Calculated properties

[r2SCAN+SOC] BaPdInSn2 (space group I4mm), (100) surface, 9.7 Å film: DOS near EF (about ±0.2 eV) = 0.531 states/eV per atom
[DD-r2SCANH] Ag2SnTiS4 (space group Pmn21): computed largest energy gap near the Fermi level = 1.966 eV, computed energy gap between occupied and unoccupied states = 1.966 eV
[PBEsol] Ni₆Pt₃FeMn₂ (space group P4/mmm): DOS near EF (about ±0.4 eV) = 0.929 states/eV per atom, spin polarization ratio near the Fermi energy = -5.21 %, max. atomic spin moment ms = 3.370 Bohr magnetons
[r²SCAN] Al₂CuRu₃(11-20) surface (space group P-3m1), 8.4 Å film: surface energy γ = 2.32 J m⁻²